r2SCAN meta-GGA predicts that an In atom (neighbours O at 2.08, 2.16, 2.20 and 2.29 Å; H at 1.73 Å; nearest metal In at 3.26 Å; 1.73 Å from the defect) at two interstitial H from a split H2 (charge 0; as one H on metal and a hydroxyl; the metals nearest to either H are In at 1.7 Å, Ga at 2.5 Å, In at 2.7 Å, In at 2.8 Å and In at 3.0 Å) in amorphous indium-gallium oxide (2:1 In:Ga) (remark: such values missed their lab check, which had only other elements; a learned potential made the glass) has a nuclear quadrupole interaction constant C_Q(¹¹⁵In) of -456 MHz and an EFG tensor asymmetry of 0.34. r2SCAN meta-GGA gives an In atom (bonded to 5 O; 3.60 Å from the defect) at an O vacancy with one H 2.7 Å away (charge -1; as H on metal; the missing O was bonded to 3 In and 1 Zn; the metals nearest to the vacant site are In at 1.5 Å, In at 2.1 Å, Zn at 2.2 Å, In at 2.4 Å and In at 3.7 Å) in amorphous indium-zinc oxide (2:1 In:Zn) (remark: such values missed their lab check, which had only other elements; a learned potential made the glass; it may ionize in a larger cell; metals trap two of the electrons, and in HSE06 such forms are almost never as stable as charge +1) a nuclear quadrupole interaction constant C_Q(¹¹⁵In) of 281 MHz and an EFG tensor asymmetry of 0.46. LAK on r²SCAN geometries predicts that an In atom (bonded to 6 O; 3.05 Å from the defect) at interstitial H (charge -1; as a hydroxyl; nearest metals Ga at 2.2 Å, Zn at 2.3 Å, In at 2.4 Å, In at 3.0 Å and In at 3.0 Å) in amorphous In-Ga-Zn oxide (In:Ga:Zn = 2:1:1) (remark: such values missed their lab check, which had only other elements; a learned potential made the glass; it may ionize in a larger cell; metals trap two of the electrons, and in HSE06 such forms are almost never as stable as charge +1) has a nuclear quadrupole interaction constant C_Q(¹¹⁵In) of -141 MHz. HSE06 on r²SCAN geometries predicts that an In atom (with a share of the trapped electrons; neighbours O at 2.03, 2.10, 2.26 and 2.52 Å; nearest metal In at 2.85 Å; 1.89 Å from the defect) at an O vacancy (charge 0; the missing O was bonded to 4 In; nearest metals In at 1.8 Å, In at 1.9 Å, In at 2.3 Å, In at 2.8 Å and Zn at 3.8 Å) in amorphous In-Ga-Zn oxide (In:Ga:Zn = 3:1:1) (remark: such values missed their lab check, which had only other elements; a learned potential made the glass; the structure isn't a minimum in HSE06; includes a lasting rearrangement of the glass; the sign means little, as η is near 1) has a nuclear quadrupole interaction constant C_Q(¹¹⁵In) of -272 MHz and an EFG tensor asymmetry of 0.99. r2SCAN meta-GGA predicts that an In atom (bonded to 6 O at 2.07 to 2.33 Å) in amorphous indium-zinc oxide (1:1 In:Zn) (quenched, defect-free, sample ID 5) (remark: such values missed their lab check, which had only other elements; a learned potential made the glass) has a nuclear quadrupole interaction constant C_Q(¹¹⁵In) of -213 MHz and an EFG tensor asymmetry of 0.81. r2SCAN meta-GGA predicts that an In atom (bonded to 5 O at 2.07 to 2.25 Å) (the higher in coupling of 2 such) in amorphous indium-gallium oxide (1:1 In:Ga) (quenched, defect-free, sample ID 8) (remark: such values missed their lab check, which had only other elements; a learned potential made the glass) has a nuclear quadrupole interaction constant C_Q(¹¹⁵In) of 305 MHz and an EFG tensor asymmetry of 0.53. r2SCAN meta-GGA gives an In atom (bonded to 5 O; 3.32 Å from the defect) at interstitial H (charge -1; as H on metal; nearest metals Ga at 1.6 Å, In at 2.9 Å, In at 3.1 Å, Zn at 3.2 Å and In at 3.3 Å) in amorphous In-Ga-Zn oxide (In:Ga:Zn = 10:1:1) (remark: such values missed their lab check, which had only other elements; a learned potential made the glass; the structure isn't a minimum in HSE06; usually not the lowest form at this charge) a nuclear quadrupole interaction constant C_Q(¹¹⁵In) of 303 MHz and an EFG tensor asymmetry of 0.68. LAK on r²SCAN geometries predicts that an In atom (bonded to 6 O; 3.57 Å from the defect) at an O vacancy holding one H (charge +1; as H on metal; the missing O was bonded to 2 Ga; nearest metals Ga at 1.8 Å, Ga at 2.0 Å, Ga at 2.7 Å, In at 3.3 Å and In at 3.6 Å) in amorphous indium-gallium oxide (1:2 In:Ga) (remark: such values missed their lab check, which had only other elements; a learned potential made the glass) has a nuclear quadrupole interaction constant C_Q(¹¹⁵In) of 222 MHz. LAK on r²SCAN geometries predicts that an In atom (bonded to 5 O; to 4 O without the defect; 2.85 Å from the defect) at an O vacancy (charge +2; the missing O was bonded to 4 In; nearest metals In at 2.3 Å, In at 2.7 Å, In at 2.7 Å, In at 2.9 Å and In at 3.5 Å) in amorphous indium-zinc oxide (5:1 In:Zn) (remark: such values missed their lab check, which had only other elements; a learned potential made the glass; includes a lasting rearrangement of the glass; the sign means little, as η is near 1) has a nuclear quadrupole interaction constant C_Q(¹¹⁵In) of -214 MHz. HSE06 on r²SCAN geometries gives an In atom (bonded to 6 O; to 5 O without the defect; 3.66 Å from the defect) at an O vacancy (charge +2; the missing O was bonded to 3 Ga; nearest metals Ga at 1.8 Å, Ga at 1.9 Å, Ga at 3.3 Å, Ga at 3.5 Å and Ga at 3.6 Å) in amorphous indium-gallium oxide (1:5 In:Ga) (remark: such values missed their lab check, which had only other elements; a learned potential made the glass; includes a lasting rearrangement of the glass) a nuclear quadrupole interaction constant C_Q(¹¹⁵In) of 169 MHz. r2SCAN meta-GGA gives an In atom (bonded to 6 O; 2.90 Å from the defect) at two interstitial H from a split H2 (charge 0; as one H on metal and a hydroxyl; the metals nearest to either H are In at 1.7 Å, In at 2.7 Å, In at 2.8 Å, In at 2.9 Å and In at 3.2 Å) in amorphous In2O3 (remark: such values missed their lab check, which had only other elements; a learned potential made the glass; includes a lasting rearrangement of the glass) a nuclear quadrupole interaction constant C_Q(¹¹⁵In) of 157 MHz and an EFG tensor asymmetry of 0.74. LAK on r²SCAN geometries gives an In atom (bonded to 5 O; to 6 O without the defect; 2.38 Å from the defect) at an O vacancy holding one H (charge -1; as H on metal; the missing O was bonded to 1 In, 1 Ga and 2 Zn; nearest metals Ga at 1.8 Å, Zn at 1.8 Å, In at 2.4 Å, Zn at 2.4 Å and Ga at 2.6 Å) in amorphous indium gallium zinc oxide with an atomic ratio of In:Ga:Zn = 3:2:1 (remark: such values missed their lab check, which had only other elements; a learned potential made the glass; it may ionize in a larger cell; metals trap two of the electrons, and in HSE06 such forms are almost never as stable as charge +1) a nuclear quadrupole interaction constant C_Q(¹¹⁵In) of -142 MHz. LAK on r²SCAN geometries predicts that an In atom (bonded to 7 O; to 6 O without the defect; 2.42 Å from the defect) at interstitial H (charge -1; as a hydroxyl; nearest metals In at 2.4 Å, Ga at 2.6 Å, In at 2.6 Å, In at 2.7 Å and In at 2.8 Å) in amorphous In-Ga oxide (In:Ga = 3:1) (remark: such values missed their lab check, which had only other elements; a learned potential made the glass; it may ionize in a larger cell; metals trap two of the electrons, and in HSE06 such forms are almost never as stable as charge +1) has a nuclear quadrupole interaction constant C_Q(¹¹⁵In) of 104 MHz. r2SCAN meta-GGA predicts that an In atom (bonded to 5 O; 3.39 Å from the defect) at an O vacancy holding two H (charge 0; as two H on metals; the missing O was bonded to 1 In, 1 Ga and 1 Zn; nearest metals Zn at 2.1 Å, Ga at 2.2 Å, In at 2.6 Å, Ga at 2.8 Å and Zn at 3.1 Å) in amorphous indium gallium zinc oxide with an atomic ratio of In:Ga:Zn = 1:4:1 (remark: such values missed their lab check, which had only other elements; a learned potential made the glass) has a nuclear quadrupole interaction constant C_Q(¹¹⁵In) of 316 MHz and an EFG tensor asymmetry of 0.70. HSE06 on r²SCAN geometries predicts that an In atom (neighbours O at 2.08, 2.12, 2.14 and 2.18 Å; H at 1.87 Å; nearest metal In at 3.10 Å; 1.87 Å from the defect) at an O vacancy holding two H (charge +2; as one H on metal and a hydroxyl; the missing O was bonded to 2 In and 2 Zn; nearest metals In at 2.1 Å, Zn at 2.1 Å, Zn at 2.4 Å, In at 2.8 Å and Zn at 3.0 Å) in amorphous indium-zinc oxide (1:2 In:Zn) (remark: such values missed their lab check, which had only other elements; a learned potential made the glass) has a nuclear quadrupole interaction constant C_Q(¹¹⁵In) of 278 MHz and an EFG tensor asymmetry of 0.23. r2SCAN meta-GGA gives an In atom (bonded to 6 O at 2.06 to 2.63 Å) in amorphous In-Ga-Zn oxide (In:Ga:Zn = 2:1:3) (defect-free, quenched sample 3) (remark: such values missed their lab check, which had only other elements; a learned potential made the glass; the sign means little, as η is near 1) a nuclear quadrupole interaction constant C_Q(¹¹⁵In) of 323 MHz and an EFG tensor asymmetry of 0.95. HSE06 on r²SCAN geometries predicts that an In atom (bonded to 6 O; 3.58 Å from the defect) at an O vacancy with one H 2.3 Å away (charge -1; as H on metal; the missing O was bonded to 3 In and 1 Ga; the metals nearest to the vacant site are Ga at 1.8 Å, In at 2.1 Å, In at 2.3 Å, In at 2.7 Å and Zn at 3.0 Å) in amorphous In-Ga-Zn oxide (In:Ga:Zn = 3:1:2) (remark: such values missed their lab check, which had only other elements; a learned potential made the glass; the structure isn't a minimum in HSE06; it may ionize in a larger cell; metals trap two of the electrons, and in HSE06 such forms are almost never as stable as charge +1) has a nuclear quadrupole interaction constant C_Q(¹¹⁵In) of 217 MHz. HSE06 on r²SCAN geometries predicts that an In atom (bonded to 5 O; 3.96 Å from the defect) at interstitial H (charge +1; as a hydroxyl; nearest metals Zn at 2.4 Å, Zn at 2.4 Å, In at 2.6 Å, Ga at 2.7 Å and In at 2.9 Å) in amorphous indium gallium zinc oxide with an atomic ratio of In:Ga:Zn = 5:1:6 (remark: such values missed their lab check, which had only other elements; a learned potential made the glass) has a nuclear quadrupole interaction constant C_Q(¹¹⁵In) of 144 MHz. HSE06 on r²SCAN geometries predicts that an In atom (bonded to 5 O; 3.04 Å from the defect) at interstitial H (charge +1; as a hydroxyl; nearest metals Ga at 2.3 Å, Ga at 2.6 Å, In at 2.8 Å, Zn at 2.9 Å and In at 3.0 Å) in a-InGaZnO4 obtained at a quenching rate of 3 K ps⁻¹ (remark: such values missed their lab check, which had only other elements; a learned potential made the glass; includes a lasting rearrangement of the glass) has a nuclear quadrupole interaction constant C_Q(¹¹⁵In) of 152 MHz. HSE06 on r²SCAN geometries predicts that an In atom (bonded to 5 O at 2.08 to 2.25 Å) in amorphous indium gallium zinc oxide with an atomic ratio of In:Ga:Zn = 2:3:1 (quenched, defect-free, sample ID 5) (remark: such values missed their lab check, which had only other elements; a learned potential made the glass) has a nuclear quadrupole interaction constant C_Q(¹¹⁵In) of -272 MHz. r2SCAN meta-GGA gives an In atom (bonded to 6 O at 2.08 to 2.49 Å) in amorphous indium gallium zinc oxide with an atomic ratio of In:Ga:Zn = 1:2:1 (quenched, defect-free, sample ID 7) (remark: such values missed their lab check, which had only other elements; a learned potential made the glass; the sign means little, as η is near 1) a nuclear quadrupole interaction constant C_Q(¹¹⁵In) of 311 MHz and an EFG tensor asymmetry of 0.91. HSE06 on r²SCAN geometries predicts that an In atom (with a share of the trapped electrons; neighbours O at 2.09, 2.13, 2.16 and 2.63 Å; nearest metal Zn at 2.65 Å; 3.57 Å from the defect) at interstitial H (charge -1; as a hydroxyl; nearest metals Zn at 2.3 Å, Zn at 2.4 Å, Zn at 2.5 Å, Zn at 2.5 Å and Zn at 2.5 Å) in amorphous In-Zn oxide (In:Zn = 1:3) (remark: such values missed their lab check, which had only other elements; a learned potential made the glass; it may ionize in a larger cell; metals trap two of the electrons, and in HSE06 such forms are almost never as stable as charge +1) has a nuclear quadrupole interaction constant C_Q(¹¹⁵In) of -161 MHz and an EFG tensor asymmetry of 0.66. r2SCAN meta-GGA gives an In atom (bonded to 4 O; 3.83 Å from the defect) at an O vacancy holding one H (charge -1; as H on metal; the missing O was bonded to 1 In, 1 Ga and 1 Zn; nearest metals Ga at 1.8 Å, Zn at 1.9 Å, Zn at 2.5 Å, In at 2.7 Å and Ga at 3.6 Å) in amorphous indium gallium zinc oxide with an atomic ratio of In:Ga:Zn = 2:1:2 (remark: such values missed their lab check, which had only other elements; a learned potential made the glass; it may ionize in a larger cell; metals trap two of the electrons, and in HSE06 such forms are almost never as stable as charge +1) a nuclear quadrupole interaction constant C_Q(¹¹⁵In) of 216 MHz and an EFG tensor asymmetry of 0.35. HSE06 on r²SCAN geometries gives an In atom (bonded to 5 O and 1 H; to 6 O without the defect; 2.08 Å from the defect) at an O vacancy holding one H (charge +1; as H on metal; the missing O was bonded to 2 In, 1 Ga and 1 Zn; nearest metals Ga at 1.6 Å, Zn at 2.1 Å, In at 2.4 Å, In at 2.5 Å and Ga at 3.2 Å) in amorphous indium gallium zinc oxide with an atomic ratio of In:Ga:Zn = 4:1:1 (remark: such values missed their lab check, which had only other elements; a learned potential made the glass) a nuclear quadrupole interaction constant C_Q(¹¹⁵In) of -166 MHz.